Computed values

compound & symmetry & theory & bulk modulus [GPa] \\
\hline
cubic Ni$_{7}$Pt & Fm$\bar{3}$m, #225 & r²SCAN & 206 \\